Computed values

cubic Sr6N2BiP in Fm-3m; PET-OMAD-S (machine-learned potential) (remark: without LO-TO splitting); highest zone-center phonon: 429 cm⁻¹
γ-TiAl in P4/mmm, at 3 GPa; EAM (force field) (remark: without LO-TO splitting); highest zone-center phonon: 432 cm⁻¹
monoclinic VMo3S6Se2 in Pm; optB86b-vdW (remark: doubtful); density of states within about 0.4 eV of the Fermi level: 0.259 states/eV per atom
cubic CdAg6Cl8 in Fm-3m; HSE06@PBE; calculated smallest direct gap: 2.536 eV
trigonal ZrPCl in P3m1, (0001) plane strained biaxially by +1.2%; PBE+D3(BJ); lowest optical phonon at the zone centre (negative if imaginary): 131.7 cm⁻¹
α-titanium in P63/mmc; rev-vdW-DF2; density of states within about 0.2 eV of the Fermi level: 1.080 states/eV per atom
tetragonal hafnium disulfide in P42/nmc; DFT (PBE); density: 6.567 g/cm³; mean distance to the nearest neighbour: 2.528 Å; lattice constant a: 4.374 Å; lattice constant c: 6.412 Å; mean distance from the S site to its 2 nearest neighbours: 2.528 Å; vs observed: HfS2 (hexagonal, P-3m1): density = 6.03 g/cm³ (theoretical density)
tetragonal Fe2CoPt5Ni2 in P4mm; EAM (force field); elastic constant C44: 89.64 GPa
cubic CaFe4Sb12 in Im-3, fixed SrFe4Sb12 cell; DFT (PBE); mean distance to the nearest neighbour: 2.614 Å; mean distance from the Ca site to its 12 nearest neighbours: 3.422 Å
orthorhombic CrNbTe4 in Cmmm; r2SCAN meta-GGA; density of states within about 0.2 eV of the Fermi level: 0.432 states/eV per atom; spin polarisation near the Fermi level: 42.24 %; largest spin moment on one atom: 3.019 μB
rhombohedral PdCoOS in R3m, [0001] axis strained uniaxially by +1.2%; DFT (PBEsol); energy relative to the unstrained cell: 2.223 meV/atom; uniaxial stress, positive in tension: 4.604 GPa
tetragonal MnFe6Pt in P4/mmm; MACE-MPA-0 (machine-learned potential); elastic constant C44: 105.8 GPa
rhombohedral PbRuP2 in R3m, under an applied pressure of 6 GPa; DFT (PBEsol); change in volume: -6.522 %
trigonal Sb2AlP2As in P3m1, fixed In2AlP2As cell; DFT (PBEsol); calculated band gap: 0.00 eV
orthorhombic V2CSi in Pmmn, under an applied pressure of 3 GPa; DFT (PBE); density of states within about 0.2 eV of the Fermi level: 0.771 states/eV per atom
trigonal RbAgBr2 in P-3m1; PBE+D3(BJ); formation energy: -1.17 eV per atom
monoclinic NiCu5 in C2/m, (001) plane strained biaxially by +2%; r2SCAN meta-GGA; density of states within about 0.2 eV of the Fermi level: 0.400 states/eV per atom; energy relative to the unstrained cell: 8.424 meV/atom; mean in-plane stress, positive in tension: 5.936 GPa
orthorhombic HfZrTi2Se8 in Pmm2, (001) plane strained biaxially by -1%; DFT (PBEsol); calculated band gap: 0.00 eV
TiSeTe, isolated sheet; DFT (PBEsol); work function: 5.22 eV
tetragonal ordered ZnS0.4Se0.6 in I-4m2, (100) plane strained biaxially by +1%; Stillinger-Weber (force field); energy relative to the unstrained cell: 1.667 meV/atom; mean in-plane stress, positive in tension: 1.226 GPa
rhombohedral B6N5P in R3, (0001) plane strained biaxially by -3.6%; DFT (PBEsol); static dielectric constant: 7.6
orthorhombic Hf2SiGeTe8 in Pmmm; r2SCAN meta-GGA; density of states within about 0.4 eV of the Fermi level: 0.566 states/eV per atom
tetragonal NaBaZrBiO6 in P42/mmc; r2SCAN meta-GGA; density: 6.375 g/cm³; mean distance to the nearest neighbour: 2.251 Å; lattice constant a: 5.892 Å; lattice constant c: 8.353 Å
hexagonal ordered Mg0.5Zn0.5Se in P63mc; DFT (PBE) (remark: without LO-TO splitting); highest zone-center phonon: 315 cm⁻¹
tetragonal BAlN2 in P-4m2; GW (G0W0 from PBEsol); calculated band gap: 4.54 eV
tetragonal ReRh in P4/mmm, [110] axis strained uniaxially by -1%; vdW-DF-C09; density of states within about 0.2 eV of the Fermi level: 0.908 states/eV per atom; mean Fermi velocity: 5.324 10⁵ m/s; energy relative to the unstrained cell: 1.557 meV/atom; uniaxial stress, positive in tension: -3.602 GPa
orthorhombic Co2ZrSnH6 in Amm2, (001) plane strained biaxially by -0.8%; DFT (PBEsol); magnetic moment: 0.05 μB per atom
orthorhombic silica in Pna21, [001] axis strained uniaxially by +0.8%; DFT (PBEsol); lattice constant a: 5.088 Å; lattice constant b: 7.048 Å; lattice constant c: 5.079 Å; density: 2.191 g/cm³; mean distance to the nearest neighbour: 1.618 Å; shortest distance from O to its first shell of neighbours: 1.618 Å; vs observed: unstrained SiO2 (α-tridymite): density = 2.26 g/cm³
cubic titanium phosphide in Fm-3m; MACE-MPA-0 (machine-learned potential); bulk modulus: 114 GPa
tetragonal copper(II) chloride in P4/mmm; PBE+D4; calculated band gap: 0.00 eV
BaSrZr2O6 in P4/mmm; SevenNet-l3i5 (machine-learned potential); volume: 15.1 Å³ per atom
ordered WS1.5Se0.5, isolated sheet, +1% in-plane uniaxial strain perpendicular to the shortest lattice vector; GFN1-xTB (tight binding); calculated smallest direct gap: 2.070 eV